ωB97M-V//ωB97X-D3(BJ) predicts that the gas-phase dissociative ionization e⁻ + In(C5Me5)Me2 → In(C5Me5)Me⁺ + CH3 + 2 e⁻ (remark: not checked against measurements) has a thermochemical threshold energy at 0 K of 7.85 eV.